First-principles data

## In-Ga-Zn oxide (amorphous, 2:1:2 metal atomic ratio), 28 In atoms, defect-free, quenched sample 4
r²SCAN results
remark: not checked against measurements; a learned potential made the glass
average initial-state chemical shift in In 1s binding energy for the 14 sites that are 5-fold coordinated by oxygen, referenced to the mean over all indium sites: 0.05 eV
average initial-state chemical shift in In 1s binding energy for the 13 sites that are 6-fold coordinated by oxygen, referenced to the mean over all indium sites: -0.07 eV

## amorphous InGaZnO4 of low density (5.24 g/cm³), Zn atom (with a share of the trapped electrons; neighbours O at 1.90, 1.98 and 2.20 Å; nearest metal Ga at 2.51 Å; 1.75 Å from the defect) at an O vacancy (charge 0; the missing O was bonded to 1 Ga and 3 Zn; nearest metals Ga at 1.6 Å, Zn at 1.7 Å, Zn at 2.5 Å, Zn at 2.6 Å and Zn at 3.7 Å)
HSE06 on r2SCAN geometries results
remark: such values missed their lab check; a learned potential made the glass
⁶⁷Zn NQCC (C_Q): 27.6 MHz
EFG asymmetry parameter η: 0.53

## surface reaction hfac(ads) + H$_{2}$O(ads) → Hhfac(ads) + OH(ads) on Cu(111), Hhfac: hexafluoroacetylacetone (enol), hfac: hexafluoroacetylacetonate
optB88-vdW//rev-vdW-DF2 results
remark: the same calculation in rev-vdW-DF2 missed its lab check; a lower minimum lies just before the saddle
barrier height from the separately adsorbed reactants: 0.45 eV

## α-quartz SiO$_{2}$(0001) with a geminal silanol density of 9.7 × 10^14 OH/cm², etch step (*O)2SiF2 + HCOOH(g) → (*O)SiF2(OCHO) + *OH (HCOOH breaking the Si-O back bond), 1.44 nm² cell
ωB97M-V//r2SCAN+rVV10 results
remark: r2SCAN+rVV10 missed its lab check on barriers
E(TS) − E(adsorbed state): 1.84 eV
transition-state energy relative to the separated reactants: 1.16 eV
reverse activation energy: 0.53 eV

## In-Ga-Zn oxide (amorphous, 4:2:3 metal atomic ratio), O atom (bonded to 3 In at 2.04 to 2.13 Å), defect-free, quenched sample 5
LAK on r2SCAN geometries results
remark: such values missed their lab check; a learned potential made the glass
nuclear quadrupole coupling constant C_Q of ¹⁷O: 4.70 MHz

## F-terminated bixbyite In$_{2}$O$_{3}$(111) (3.4 F nm⁻²), reaction In* + F* + HNMe2(g) → In(NMe2)* + HF(g) at a top In atom (originally bonded to 3 O and 3 F), 1.78 nm² cell
r2SCAN+rVV10 results
remark: not checked against measurements
energy change on ligand uptake: 0.80 eV

## Si2N2O (Cmc21), vacancy of N, charge +2, spin 1/2, about C1 symmetry, nucleus: Si with 1 O at 1.67 Å and 3 N at 1.71 to 1.72 Å, 5.17 Å from the atom with the most spin
DD-PBE0 on HSE06 geometries results
remark: this charge is never the stable one
local spin population from Voronoi analysis: 0.004 electrons

## Si dangling bond back-bonded to three Si atoms near the Al$_{2}$O$_{3}$/Si(001) interface, 0.5 Å into the Si from interface 2, the lower (001) face of Si against Al2O3, total charge 0, reaction: Si• + HF → Si-F + H
RPBE results
remark: one path at one site in one model; the released atom ends up bonded, not free; an end point may not be fully relaxed; more than one step, with one saddle converged; not checked against measurements
transition-state energy relative to the isolated neutral dangling bond and gas-phase HF: 0.33 eV

## S vacancy with added 2 F near the interface of amorphous SiO2 on monolayer MoS2, 1.5 Å into the monolayer MoS2 from interface 1
HISS results
remark: one site in one model; the defect moves or rebonds away from this site; includes a wider rearrangement of the stack; not checked against measurements
passivation reaction energy (negative if exothermic) exchanging atoms with F2 molecules (Fermi level at mid-gap of monolayer MoS2): -5.67 eV
passivation reaction energy (negative if exothermic) from 2 HF, releasing H2 (Fermi level at mid-gap of monolayer MoS2): 0.41 eV

## bare Ru(0001), surface Ru atom (bonded to 9 Ru, and to 2 C of the adsorbate; 0.1 Å above the adsorbate-free surface's top heavy atom) beside intact adsorbed hexafluorobutadiene, coverage 0.99 per nm²
RPBE ΔSCF on r2SCAN+rVV10 geometries results
remark: its lab check passed, but had no case like this
Ru 3d5/2 core-level binding energy relative to E$_{F}$ (calibrated against one experimental peak): 279.79 eV
Ru 3d5/2 CLS relative to the substrate component: -0.20 eV

## (0001) face of bare cobalt, ordered monolayer of the thiol C2H6S (R-SH → RS* + ½ H2, R = ethyl), 4.76 molecules per nm², 1 per cell
optB88-vdW on rev-vdW-DF2 geometries results
remark: not checked against measurements; uncertain by about 0.2 μB
spin moment of the ferromagnetic slab after coating minus that before: -0.6 μB per molecule

## free-standing 2H-MoTe$_{2}$ ML with Ti at one Mo site and an H atom adsorbed beside it
HSE06 results
remark: the same atoms are lower as another defect; such sites, shapes and spins missed their lab check
Bader charge of the Ti atom in charge state 0: 1.42 e
separation between the H atom and its closest neighbour, Ti, for q = 0: 1.84 Å
Bader charge of the H atom in charge state 0: -0.27 e
N_↑ − N_↓ (q = -1): 0.0 μB
separation between the Ti atom and its closest neighbour, H, for q = -1: 1.84 Å
Bader charge of the Ti atom in charge state -1: 1.42 e

## gaseous Ti(OtBu), name: (tert-butoxo)titanium
ωB97X-D3(BJ) results
remark: a ground state's spin is unsure
net atomic charge of titanium in the Hirshfeld scheme: 0.15 e
total Hirshfeld charge of the OC(CH₃)₃ fragment: -0.15 e
Hirshfeld spin population ρ$_{spin}$(Ti): 1.01
tert-butoxo ligand spin population (Hirshfeld analysis): -0.01

## supported Al_5 cluster on bare GaAs(110), lowest flat-lying form
r2SCAN+rVV10 results
remark: the flat form isn't level
min. d(Al–Al), intracluster: 2.55 Å
min. distance to a surface arsenic atom: 2.51 Å
m$_{s}$ of the cluster (Hirshfeld, net): 0.5 μB
metal–support adhesion energy of the whole cluster, with the free cluster held in its adsorbed shape (positive if bound): 7.91 eV

## a free-standing (-111) film of 3 cation layers cut from monoclinic (P21/c) HfO2, with 4 H2O taken up on each face per 44 Å² cell
one-shot HSE06 on r2SCAN+rVV10 orbitals and geometries results
remark: the same calculation in r2SCAN+rVV10 missed its lab check
E$_{surf}$ (mean of both faces, relative to the crystal and free H2O at 0 K): -0.30 J m-2
energy of adsorption on the initially bare film, per H$_{2}$O (negative when energetically favoured): -0.975 eV

## Hf adatom on a free-standing 1H-MoS$_{2}$ monolayer containing a single top-layer S vacancy
rev-vdW-DF2 on r2SCAN+rVV10 geometries results
remark: not checked against measurements; from below, a trap on the path costs more to leave
through-layer migration barrier for an atom landing on the upper face, relative to its landing site: 4.99 eV
permeation barrier through the sheet from the lower side, relative to the adsorption site where the atom lands: 1.51 eV